DFT results

Q: What does r2SCAN+rVV10 give for RbOsOCl4 (C2/m)?
A: The field gradient Vzz (Rb) is 3.55 ×10²¹ V/m², the field gradient's asymmetry (Rb) is 0.90, the quadrupole coupling size (Rb) is 11.5 MHz, the highest NQR line (Rb) is 6.46 MHz, the field gradient Vzz (O) is 5.50 ×10²¹ V/m² and the field gradient's asymmetry (O) is 0.14.

Task: estimate the r2SCAN+rVV10 result for C13H16N2O6 (P-1).
Answer: electron mass (at 4° from [01−1]) 5.8 m_e and electron mass (at 13° from a) 28 m_e

Task: estimate the r2SCAN+rVV10 result for TeBrO3F5 (P21/c, #14).
Answer: nearest neighbours (Br–O) 1.60 Å, nearest neighbours (Te–F) 1.84 Å and nearest neighbours (Te–O) 1.89 Å

Task: estimate the r2SCAN+rVV10 result for C13H8Br3NO (P-1, #2).
Answer: electron density of states mass 6.8 m_e, effective density of conduction states at 300 K 4.5e+20 per cm³, distance to the next conduction band 0.23 eV, hole mass 4.7 m_e, hole density of states mass 6.0 m_e and effective density of valence states at 300 K 3.7e+20 per cm³

Q: What does DFT (r2SCAN) give for Fr3PdF5 (P4/mbm)?
A: The net magnetic moment is 0.00 μB per atom.

Q: What does r2SCAN+rVV10 give for PbSr2Te3 (Immm, #71)?
A: The electron density of states mass is 1.0 m_e, the effective density of conduction states at 300 K is 2.5e+19 per cm³, the distance to the next conduction band is 1.17 eV, the hole mass is 0.28 m_e, the hole density of states mass is 2.5 m_e and the effective density of valence states at 300 K is 9.6e+19 per cm³.

Task: estimate the DFT (r2SCAN) result for Sn2GaY (I4/mmm, #139).
Answer: mean Bader charge (Y) 1.51 e, mean Bader charge (Ga) -0.42 e and mean Bader charge (Sn) -0.55 e

Q: What does DFT (r2SCAN) give for PbZr2Y (Cmcm, #63)?
A: The field gradient Vzz (Y) is -2.70 ×10²¹ V/m², the field gradient's asymmetry (Y) is 0.02, the field gradient Vzz (Pb) is -1.19 ×10²¹ V/m² and the field gradient's asymmetry (Pb) is 0.79.

Task: estimate the r2SCAN+rVV10 result for CsYP2Se7 (C2).
Answer: field gradient Vzz (Cs) 4.59 ×10²¹ V/m², field gradient's asymmetry (Cs) 0.80, quadrupole coupling size (Cs) 0.381 MHz, highest NQR line (Cs) 0.076 MHz, field gradient Vzz (Y) 2.19 ×10²¹ V/m² and field gradient's asymmetry (Y) 0.61

Task: estimate the hybrid DFT (HSE06) result for KBaSbS4 (P21/m).
Answer: calculated band gap 2.94 eV

Task: estimate the r2SCAN+rVV10 result for TlK2Rb3Cl6 (C2/m, #12).
Answer: volume 33.0 Å³ per atom

Q: What does DFT (r2SCAN) give for Sc5ZrP6 (C2/m)?
A: The mean interband ε2 from 800 to 2500 nm is 6.8.

Q: What does r2SCAN+U shifted to the HSE06 gap give for CeAg2TlBr6 (R3, #146)?
A: The refractive index at long wavelengths is 1.94, the electronic permittivity is 3.76, the refractive index at 589 nm is 1.99, the birefringence at long wavelengths is 0.009, the birefringence at 589 nm is 0.011 and the Abbe number is 26.

Q: What does DFT (r2SCAN) give for ZnPdCa4 (P4/mmm, #123)?
A: The reflectance (450 nm) is 44 %, the reflectance (550 nm) is 69 %, the reflectance (633 nm) is 72 % and the reflectance (650 nm) is 72 %.

Task: estimate the DFT (r2SCAN) result for GaZn2PtBa (Imm2, #44).
Answer: plasma frequency 4.69 eV, rms Fermi velocity 6.51 ×10⁵ m/s, resistivity times mean free path 15.5 ×10⁻¹⁶ Ω m², lowest plasma frequency 3.28 eV, highest plasma frequency 5.71 eV and resistivity times mean free path along best axis 10.6 ×10⁻¹⁶ Ω m²

Q: What does DFT (r2SCAN) give for Heusler SnPd2Tb?
A: The states at the Fermi level is 0.48 per eV per atom.